DFT results

LiNiB in P6222 by DFT-PBE -> density 4.27 g/cm³, cohesive energy 4.48 eV/atom, states at Fermi level 0.18 per eV per atom